DFT results

r2SCAN gives tetragonal Al5V2Zr (space group I4/mmm) an EFG Vzz (Zr) of 1.77 ×10²¹ V/m², a (Vxx − Vyy)/Vzz at the Zr site of 0.00, a magnitude of the Zr quadrupole coupling constant of 7.51 MHz, a highest ν_NQR(Zr) of 2.25 MHz, an EFG Vzz (V) of 1.59 ×10²¹ V/m² and a (Vxx − Vyy)/Vzz at the V site of 0.00.